Computed values

scandium platinum aluminum silicide (Sc2Pt4AlSi3) (space group P-4m2, tetragonal), neutral Sc_Pt (site 3 of 3), supercell size: 40 atoms | HSE06 hybrid DFT | DOS within ~0.4 eV of EF: 0.366 states/eV per atom
LaNbSi3 (space group P63/mmc), neutral Nb interstitial, 30-atom cell | HSE06 hybrid DFT | DOS within ~0.4 eV of EF: 0.328 states/eV per atom
Hf3Zr9Mo3C14F (space group Cm) | HSE06 hybrid DFT | DOS within ~0.4 eV of EF: 0.206 states/eV per atom
CrMnRu2 intermetallic (space group C2/m, monoclinic) | r2SCAN meta-GGA | DOS within ~0.4 eV of EF: 0.921 states/eV per atom | electron spin polarization in an energy window around EF: 79.96 % | largest on-site spin moment: 3.368 Bohr magnetons
barium strontium silver oxide (BaSr2Ag3O6) (space group C2/m, monoclinic) | GGA-PBEsol (remark: doubtful: it relaxed to a cell whose proportions differ from the given one's by over 8%) | DOS within ~0.4 eV of EF: 0.174 states/eV per atom | Voigt–Reuss–Hill shear modulus: 51.53 GPa | isotropic Young's modulus in the Voigt–Reuss–Hill (VRH) scheme: 132.2 GPa | highest phonon frequency at q = 0 for the cell used in the calculation: 535.8 cm⁻¹ | ΔE_mix vs. P4/mmm SrAgO2 and P4/mmm BaAgO2: 6.051 meV atom⁻¹ | VRH Poisson's ratio: 0.283
TiNbMoCo intermetallic (space group F-43m, cubic), Cu_Co, sublattice concentration 1/8 | r2SCAN meta-GGA (remark: doubtful) | DOS within ~0.4 eV of EF: 0.567 states/eV per atom | electron spin polarization in an energy window around EF: 17.69 % | total spin moment per cell: 3.921 Bohr magnetons | largest on-site spin moment: 1.143 Bohr magnetons
calcium iridium oxide (Ca5Ir3O12) (space group P-62m, hexagonal) | r2SCAN+SOC | DOS within ~0.4 eV of EF: 0.402 states/eV per atom
Ca3HfPd4 intermetallic (space group P4/mmm, tetragonal) | r2SCAN meta-GGA (remark: doubtful) | DOS within ~0.4 eV of EF: 0.483 states/eV per atom
strontium gold copper silicide (SrAuCuSi2) (space group I-4m2, tetragonal) | r2SCAN meta-GGA | DOS within ~0.4 eV of EF: 0.303 states/eV per atom
Hf2TaS4Se2 (space group P3m1, trigonal) | HSEsol | DOS within ~0.4 eV of EF: 0.217 states/eV per atom
Hf2MoPb (space group P4/mmm) | GGA-PBEsol | DOS within ~0.4 eV of EF: 0.517 states/eV per atom
Fe2Ir9Ni intermetallic (space group P4/mmm, tetragonal) | GGA-PBEsol | DOS within ~0.4 eV of EF: 1.195 states/eV per atom
ordered ScAs0.5Sb0.5 (space group P4/mmm, tetragonal), Se_As, sublattice concentration 1/8 | DFT-LDA | DOS within ~0.4 eV of EF: 0.198 states/eV per atom
Au5AgGa intermetallic (space group P4/mmm, tetragonal), Al_Ga, sublattice concentration 1/4 | r2SCAN meta-GGA | DOS within ~0.4 eV of EF: 0.272 states/eV per atom
Zr2MoN3 (space group C2/m), neutral Mo vacancy, 36-atom cell | HSE12s | DOS within ~0.4 eV of EF: 0.251 states/eV per atom
La2PdZnAs2O2 (space group P-4m2), Se substituting for As, 1 in 8 | optB88-vdW | DOS within ~0.4 eV of EF: 0.331 states/eV per atom
Au4InSn2 intermetallic (space group Pbam, orthorhombic) | r2SCAN+SOC | DOS within ~0.4 eV of EF: 0.338 states/eV per atom
Rh3Co intermetallic (space group P63/mmc, hexagonal) | GGA-PBEsol (remark: doubtful: two programs disagree under PBEsol) | DOS within ~0.4 eV of EF: 1.335 states/eV per atom
CuMn2Sn2 intermetallic (space group P2/c, monoclinic), Bi_Sn (6-fold site), sublattice concentration 1/12 | GGA-PBEsol | DOS within ~0.4 eV of EF: 0.616 states/eV per atom | electron spin polarization in an energy window around EF: -5.13 % | total spin moment per cell: 26.5 Bohr magnetons | largest on-site spin moment: 2.536 Bohr magnetons
Pt5Ag7 (space group Pm), neutral Pt vacancy (site 1 of 5), 36-atom cell | GGA-PBEsol | DOS within ~0.4 eV of EF: 0.501 states/eV per atom
lanthanum iron palladium oxide (La2FePdO6) (space group R-3, rhombohedral) | r2SCAN+rVV10 (remark: not the ground state) | DOS within ~0.4 eV of EF: 0.179 states/eV per atom | electron spin polarization in an energy window around EF: -96.44 % | largest on-site spin moment: 3.707 Bohr magnetons
Cu2Al3 intermetallic (space group P-3m1, trigonal), Ge_Al (6-fold site), sublattice concentration 1/18 | GGA-PBEsol | DOS within ~0.4 eV of EF: 0.281 states/eV per atom
Zn7Ga3 intermetallic (space group P-1, triclinic), neutral Ga_Zn (site 3 of 4), supercell size: 30 atoms | HISS | DOS within ~0.4 eV of EF: 0.213 states/eV per atom
Nb2V3Al intermetallic (space group R-3m, rhombohedral), Hf_V, sublattice concentration 1/12 | MGGAC | DOS within ~0.4 eV of EF: 0.980 states/eV per atom
manganese lithium cobalt silicide (Mn4LiCo7Si4) (space group Fd-3m, cubic), well-separated dopants | DFT-LDA | DOS within ~0.4 eV of EF: 0.489 states/eV per atom | electron spin polarization in an energy window around EF: 34.46 % | total spin moment per cell: 35.96 Bohr magnetons | largest on-site spin moment: 2.953 Bohr magnetons
Ti5Ni3 intermetallic (space group P4/mmm, tetragonal) | optB86b-vdW | DOS within ~0.4 eV of EF: 1.094 states/eV per atom
Mg4AgIn5 (space group P4/mmm), neutral Mg-on-In antisite (site 1 of 3), 40-atom cell | r2SCAN+D3(BJ)-ATM | DOS within ~0.4 eV of EF: 0.370 states/eV per atom
TiNiAl5 (space group R3m), Ta substituting for Ti, 1 in 4 | AM05 | DOS within ~0.4 eV of EF: 0.510 states/eV per atom
TiNb2Pt intermetallic (space group P42/mmc, tetragonal), neutral v_Ti, supercell size: 32 atoms | r2SCAN+SOC | DOS within ~0.4 eV of EF: 0.862 states/eV per atom
MgLa4Zn (space group P4/mmm), Al substituting for Mg, 1 in 4 | GGA-PBEsol | DOS within ~0.4 eV of EF: 1.190 states/eV per atom
NdAlGe2 (space group P-3m1) | HSE06 hybrid DFT | DOS within ~0.4 eV of EF: 0.546 states/eV per atom | electron spin polarization in an energy window around EF: 81.29 % | largest on-site spin moment: 3.671 Bohr magnetons
Y2Pt3Cu intermetallic (space group P63/mmc, hexagonal), La_Y, sublattice concentration 1/12 | HSE06 hybrid DFT | DOS within ~0.4 eV of EF: 0.319 states/eV per atom